Simulation summary

antimony selenide (C2/m, monoclinic), Se_Sb, Wyckoff position 4i (0.11, 0, 0.45)
functional: r²SCAN+rVV10 with HSE06 band edges
remark: further charges may be stable
zero-phonon line energy E_ZPL for capture of an electron by the defect with charge +1: 0.44 eV
lattice relaxation energy for electron capture by the +1 charge state: 0.51 eV
average phonon energy ⟨ħω⟩ for electron trapping at a defect of charge +1: 9 meV
S (Huang–Rhys, lower bound) for e⁻ capture at q = +1: 54.6
classical electron capture barrier for charge state +1: 0.00 eV

orthorhombic SiS2 (Ibam), S vacancy
functional: r²SCAN+rVV10 with HSE06 band edges
remark: further charges may be stable
zero-phonon energy for hole capture at a centre of charge -1: 3.48 eV
dFC (hole capture, initial charge state -1): 0.73 eV
mean phonon energy ħω for hole capture at q = -1: 32 meV
lower bound on the HR factor for hole capture at charge -1: 22.9
classical barrier ΔEb for non-radiative hole capture in the -1 charge state: 2.58 eV
luminescence band maximum for radiative capture of a hole by the defect with charge -1: 2.74 eV

brookite titanium dioxide, C_O, crystallographic site 8c, frac. coords. [0.18, 0.51, 0.35]
functional: r²SCAN with HSE06 band edges
remark: further charges may be stable
(2-/4+) transition level above the valence band: 2.91 eV
(2-/4+) transition level below the conduction band: 0.96 eV

Ag2Pd(SO4)2 (P-1), (011) surface, ending in Ag over O, from the bulk band edges
functional: r²SCAN
E_vac − E_VBM: 6.2 eV

Sc5O2 (C2/c), (510) surface, ending in O over 5 Sc
functional: r²SCAN
Δz of surface O (positive away from the slab center): -1.61 Å

Sr2NiMoO6 (I4/m)
functional: r²SCAN+U
nearest-neighbour bond length d(Mo–O): 1.91 Å
nearest-neighbour bond length d(Ni–O): 2.05 Å
nearest-neighbour bond length d(Sr–O): 2.60 Å

LaRhO3 (Pnma), interstitial Rh
functional: HSE
(0/+) donor level above the valence band: 0.98 eV
(0/+) donor level below the conduction band: 1.15 eV

α-quartz germanium dioxide, diffusion of interstitial cobalt, q = +2, unpaired electrons: 3
functional: r²SCAN
migration barrier along [0 0 1]: 0.24 eV
Em (3D, upper bound): 1.59 eV

AlInCu2Te4 (I-4, tetragonal), Cu_In, in the growth regime where the defect forms most readily
functional: r²SCAN+rVV10 with HSE06 band edges
defect formation energy at mid-gap: 0.09 eV

silver fluoride (Pm-3m, cubic), (100) slab, terminated by a half layer of F, with Ag beneath
functional: r²SCAN
Δz of surface F (positive away from the slab center): -0.36 Å

Cd2Na14O9 (P-3, trigonal), Cl_O, under growth conditions most conducive to the defect, on the 1a site at (0, 0, 0)
functional: r²SCAN with HSE06 band edges
defect formation energy at mid-gap: -0.26 eV

palladium thiophosphate (P-3m1, trigonal)
functional: HSE
calculated electronic band gap of a single layer: 3.00 eV

In4Ir4Sr3 (I-43m, cubic), (100) slab, terminated by 2 In, with 2 Ir beneath
functional: r²SCAN
E_surf: 1.2 J m-2

trigonal selenium, (10-10) slab, Se-terminated, with Se and Se beneath
functional: r²SCAN+rVV10
calculated surface band gap: 1.07 eV

Cd2OS (Cm), (010) surface, ending in Cd2OS over Cd2OS, from the bulk band edges
functional: r²SCAN
conduction band minimum below the vacuum level: 5.4 eV

InBa3Se4Br (I4/mcm, tetragonal), Sn_In
functional: HSE
remark: further charges may be stable
(-/+) transition level above the valence band: 2.27 eV
(-/+) transition level below the conduction band: 0.88 eV

Cu2MgSiSe2S2 (Pmn21, orthorhombic), configurationally random alloy
functional: HSE
Ec(k ≈ (0, 0, 0.39)) − E_VBM: 2.85 eV

Mg2GaSbN4 (Pmn21), Mg vacancy
functional: r²SCAN with HSE06 band edges
remark: further charges may be stable
zero-phonon energy for hole capture at a centre of charge +1: 1.59 eV
dFC (hole capture, initial charge state +1): 1.24 eV

K3O(NO2) (I4cm), (310) surface, ending in O over half a plane of N, O, K, K and K2O2, from the bulk band edges
functional: HSE
conduction band minimum below the vacuum level: 1.8 eV

scheelite-type potassium pertechnetate (I41/a, tetragonal), Mo_Tc
functional: r²SCAN with HSE06 band edges
remark: further charges may be stable
(-/0) acceptor level above the valence band: 2.76 eV
(-/0) acceptor level below the conduction band: 2.01 eV

4M-yttrium fluoroselenide, S_F, Wyckoff 2e, x = 1.02, y = 0.25, z = 0.55
functional: r²SCAN with HSE06 band edges
(-/0) acceptor level above the valence band: 0.86 eV
(-/0) acceptor level below the conduction band: 2.19 eV

Mg3CaGeN4 (Cm, monoclinic), Li_Ca
functional: r²SCAN with HSE06 band edges
remark: further charges may be stable
number of unpaired electrons per defect of charge 0: 1
number of unpaired electrons per defect of charge -1: 0.00

sulvanite-type copper tantalum telluride, Ti_Ta, in the growth regime where the defect forms most readily
functional: r²SCAN+rVV10 with HSE06 band edges
defect formation energy at mid-gap: -0.29 eV

gallium nitride, H_i–Be_Ga complex
functional: r²SCAN
E_bind for (Be_Ga–H_i)× formed from Be_Ga′ + H_i• (energy cost of separating the pair): 1.75 eV

Al7Au3Ca (R-3c, rhombohedral), (0001) slab, Ca-terminated, with 3 Al beneath
functional: r²SCAN
electron work function: 3.1 eV

CsFeCl4 (Pnma), (100) surface, ending in Cl over Cs
functional: r²SCAN+U+rVV10
E_surf: 0.2 J m-2

ordered Sn0.75Ge0.25 (P-4m2, tetragonal), (101) slab, SnGe-terminated, with Sn beneath
functional: r²SCAN
electron work function: 4.5 eV

orthorhombic Y2TiO5 (Pnma), Zr on Y's site, site 4c at 0.14 0.25 0.56
functional: r²SCAN with HSE06 band edges
remark: further charges may be stable
number of unpaired electrons per defect of charge +1: 0.00
number of unpaired electrons per defect of charge 0: 1

SrZnCrP2O8 (P-1, triclinic), (001) slab, Sr-terminated, with O beneath, from the bulk band edges
functional: r²SCAN+U
conduction band minimum below the vacuum level: 0.8 eV

Rb2PdF6 (Fm-3m), Sr on Rb's site
functional: r²SCAN with HSE06 band edges
remark: further charges may be stable; Its formation energy is below zero at every Fermi level, so either the crystal takes up this defect in bulk, or a competing phase that would limit it isn't listed
number of unpaired electrons per defect of charge +1: 0.00
number of unpaired electrons per defect of charge 0: 1

PtLi8O6 (R-3, rhombohedral), (2-1-13) slab, Li-terminated, with Li, Li and O beneath
functional: r²SCAN
E_surf: 1.1 J m-2

Ca2B6O11 (P21/c), Ca vacancy, site 4e at 0.03 0.01 0.28
functional: HSE
remark: further charges may be stable
(0/2+) transition level above the valence band: 0.89 eV
(0/2+) transition level below the conduction band: 6.63 eV
(-/0) acceptor level above the valence band: 1.10 eV
(-/0) acceptor level below the conduction band: 6.42 eV
(2-/-) double acceptor level above the valence band: 1.43 eV
(2-/-) double acceptor level below the conduction band: 6.09 eV